Calculated properties

Task: estimate the RPBE//rev-vdW-DF2 result for the reaction Zr(cyclo[C(CH2)CHCHCHCH])(CH3O)(MeCp)(CH3)* → Zr(CH3O)(MeCp)(CH3)* + cyclo[C(CH2)CHCHCHCH]* on Si-terminated ZrSi2(021) (axes c < a < b) (remark: this method puts whole depositions too far uphill).
Answer: energy of reaction with all species adsorbed separately 0.06 eV

Q: What does TASK give for V_Ga near the Al2SiO5/GaN(0001) interface (6.1 Å inside GaN from its Ga-polar (0001) interface with Al2SiO5 (interface 1), bonded to 4 N) (remark: one site in one model; the defect moves or rebonds away from this site; a broken-symmetry spin state; the same calculation in HSE06 missed its lab check)?
A: The effective correlation energy U_eff at charge state +1 is 0.06 eV.

Task: estimate the r2SCAN ΔSCF on r2SCAN+rVV10 geometries result for a surface N atom (bonded to 5 Ta, and to Ti of the adsorbate; 0.6 Å below the adsorbate-free surface's top heavy atom) beside intact adsorbed Ti(OiPr)4 on TaN(100) (cubic, clean, distorted) (adsorbed at an areal density of 0.65/nm²) (remark: its lab check passed, but had no case like this; the thin slab distorts; the surface is metastable, as it has a lower form; the slab is probably too thin, so it may be 0.4 eV off).
Answer: N 1s core-level binding energy relative to E_F (calibrated against one experimental peak) 398.26 eV, XPS chemical shift of N 1s from the substrate component -0.16 eV, N 1s core-level shift excluding final-state screening, relative to the same line of the substrate -0.27 eV and final-state contribution to the N 1s core-level shift relative to the substrate peak 0.11 eV

Q: What does r2SCAN+rVV10 give for a Cl atom (bonded to Hf; Cl-Hf 2.30 Å) of intact adsorbed HfCl4 on unpassivated Si(111) surface in the 2×2 adatom–rest-atom structure (adsorbed at an areal density of 0.65/nm²) (remark: the real surface's full reconstruction is left out; partly dissociated, with a bond stretched by over 18%; at best metastable, as a reacted form is lower)?
A: The perpendicular height above the outermost heavy atom of the adsorbate-free substrate is 2.8 Å.

Task: estimate the r2SCAN+rVV10 result for the etch step *AsH + HCl(g) → Cl (on 1 Ga) + *AsH-H (HCl splitting its H-Cl bond; once the site has reacted with 1 HCl) on bare GaAs(110) slab (supercell cross-section 1.35 nm²).
Answer: zero-point vibrational energy (ZPVE) correction to the barrier height from the adsorbed state -0.07 eV, ΔZPE (separated reactants → TS) -0.05 eV, ΔE_ZPE of adsorption into the pre-reaction state 0.02 eV and ZPE correction to the reaction energy (separated reactants → product) 0.04 eV

Q: What does r2SCAN meta-GGA give for Ti on Si's site next to interstitial N in 4H-SiC (P63mc) (4H polytype, charge 0, Cs symmetry, local vibrational mode: the highest of 2, mainly a stretch of C-N)?
A: The harmonic wavenumber is 1417 cm^-1, the harmonic wavenumber after ¹⁴N → ¹⁵N isotopic substitution at the defect N atom is 1391 cm^-1 and the harmonic wavenumber for ¹²C → ¹³C isotopic substitution at a site 1.34 Å from the N atom of the defect is 1394 cm^-1.

Task: estimate the rev-vdW-DF2//r2SCAN+rVV10 result for the reaction O-AlEt2* + H2O → O-AlEt(OH)* + C2H6 (co-reactant's ligand exchange; following O-H* + AlEt3 → O-AlEt2* + C2H6; the grafted Al is bonded to one O and one OH of the surface) on hydroxylated m-HfO2(-111) surface with 2.3 nm⁻² terminal and 2.3 nm⁻² bridging OH (slab area 1.31 nm² per cell) (remark: r2SCAN+rVV10 missed its lab check on barriers; a higher saddle may lie on the way; the barrier may be largely the molecule's release from another site).
Answer: barrier height ΔE‡ referenced to the adsorbed reactant state 1.00 eV, E_TS relative to the separated reactants -0.29 eV and reverse energy barrier from the product state before desorption 2.15 eV

Q: What does ωB97X-D3(BJ) give for the gas-phase ligand exchange SiH(CH3)2(N(CH3)2) + BH3 → SiH2(CH3)(N(CH3)2) + BH2CH3?
A: The entropy of reaction at 298 K and 1 bar is 18.9 J/(mol K) and the zero-point vibrational energy contribution to the heat of reaction is 2.4 kJ mol⁻¹.

Task: estimate the r2SCAN meta-GGA result for a free-standing 0.82 nm diameter [100] nanowire of PtAl2 (Fm-3m) (18 atoms per repeat, as Al12Pt6).
Answer: N(E_F) 0.331 states/(eV atom)

Task: estimate the DFT (PBEsol) result for Sb at the Σ17 (530)[001] symmetric tilt grain boundary in bcc Mo (one solute atom per 0.87 nm²) (remark: the same calculation in r2SCAN missed its lab check).
Answer: E_seg at the most favorable segregation site, relative to a substitutional site in bulk Mo (negative if bound) -0.89 eV

Task: estimate the r2SCAN on r2SCAN+rVV10 geometries result for a C atom (bonded to 2 H, C and Zn, and to Ni of the surface) of intact adsorbed ZnEt2 on clean NiSi(010) slab (Miller indices referred to the Pnma cell with b shortest) (adsorbed at an areal density of 0.44/nm²) (remark: the thin slab distorts; the surface is metastable, as it has a lower form; at best metastable, as a reacted form is lower).
Answer: Bader effective charge of carbon in the ground state -0.33 e, Bader charge of C with the core hole (hole charge included) -1.16 e and adsorbate's uptake of Bader electrons in response to core ionisation (overstates the charge transfer) 0.59

Q: What does harmonic transition-state theory on RPBE//rev-vdW-DF2 give for the reaction Ru(CH2CHCHCH2)(PhEt)* → Ru(CH2CHCHCH2)* + PhEt* on Ru(0001) precovered with 3.8 NH per nm² (1.59 nm² cell, PhEt: ethylbenzene) (remark: may be too fast, as any rise to the separated fragments isn't counted)?
A: The log10 of the reactive sticking probability at 300 °C, assuming no blocking by the layer is -13.8.

Q: What does HISS give for Ni_Hf in hafnon (hafnium orthosilicate) (M_tot = 3 μ_B at q = -1, M_tot = 2 μ_B at q = -2) (remark: such values missed their lab check)?
A: The spectral width of the emission at T = 0 K (e⁻ capture, initial q = -1) is 0.58 eV and the free-to-bound emission linewidth at 0 K (hole capture in charge state -2) is 0.56 eV.

Task: estimate the r2SCAN on HSE06 geometries result for the Mg_Al–B_Al complex in AlN (aluminum nitride) (charge +1, spin 1, about Cs symmetry, nucleus: N with 3 Al at 1.91 Å and 1 Mg at 2.35 Å, 5.21 Å from the atom with the most spin) (remark: in a test radical the isotropic part was over 25% off the all-electron value).
Answer: ¹⁴N isotropic hyperfine coupling constant 16.1 MHz and nitrogen-14 anisotropic hyperfine parameter (A∥ − a)/2 13.8 MHz

Q: What does optB88-vdW//rev-vdW-DF2 give for AlCl3* → AlCl2* + Cl* on F-precovered Al/Rh-terminated RhAl(110) (11.9 F/nm²) (cell cross-section 1.01 nm^2) (remark: the same calculation in rev-vdW-DF2 missed its lab check on clean surfaces' barriers; the surface itself rearranges; counts from the reactant's rearranged layer; may include a further rebuilding of the surface; any barrier to entering the layer is left out)?
A: The transition-state level on the energy profile, with the gas-phase reactant as zero is -1.71 eV.

Task: estimate the r2SCAN+rVV10 on rev-vdW-DF2 geometries result for an ordered monolayer of the sulfonic acid C18H38O3S (R-SO3H → RSO3* + ½ H2, R = octadecyl) on clean iridium (111) surface (4.49 × 10¹⁴ molecules/cm², 2 per cell) (remark: not checked against measurements; a thicker slab probably binds a little more strongly).
Answer: reaction energy per molecule relative to the uncoated surface and gas-phase molecules (negative = favorable) -2.75 eV